[r²SCAN] hexagonal Hf₃Rh₃Ni₂B (hafnium rhodium nickel boride) (space group P6̄2m, hexagonal), neutral Rh(Ni) defect, 27-atom simulation cell, with respect to the elemental phases: formation energy E_f = -0.15 eV
[r²SCAN+rVV10] tetragonal Cd₂Hg₂ZnSe₅ (cadmium mercury zinc selenide) (space group I4̄m2, tetragonal), (100) surface plane, 4.2 Å thick: VBM depth below vacuum = 5.64 eV
[r²SCAN] tetragonal NaAg₄Cl₅ (sodium silver chloride) (space group I4/mmm, tetragonal), (100) surface plane, 7.7 Å thick: VBM depth below vacuum = 5.80 eV
[HSE] (001)-oriented orthorhombic intermetallic Ta₆WMo₅ surface (space group Immm, orthorhombic), 13.5 Å thick (remark: doubtful: it includes the strain energy of another functional's geometry): γ_surf = 2.99 J m-2